Simulation summary

| Crystal | Space group | Theory | Remark | Theoretical band gap [eV] |
|---|---|---|---|---|
| cubic zirconium oxysulfide | - | GW (G₀W₀@r²SCAN) | - | 3.81 |
| rhombohedral Rb2SrCr2O8 | R-3m, no. 166 | HSE06 hybrid DFT | - | 4.37 |
| monoclinic Sr2CoO3Cl | P21/m, no. 11 | HSE06 hybrid DFT | - | 2.88 |
| triclinic C10H5Cl2NO2 | P-1, no. 2 | r²SCAN+rVV10 | - | 2.96 |
| orthorhombic Sr3Mn2CmO8 | Amm2, no. 38 | HSE06 hybrid DFT | - | 0.00 |
| trigonal strontium zinc tantalate (Sr3ZnTa2O9) | P-3m1, no. 164 | GW (G₀W₀@r²SCAN) | - | 5.61 |
| monoclinic K3ErY2O6 | C2/m, no. 12 | HSE06 hybrid DFT | 4f levels left out | 5.62 |
| orthorhombic BaCaZr2O6 | Imm2, no. 44 | HSE06 hybrid DFT | - | 5.25 |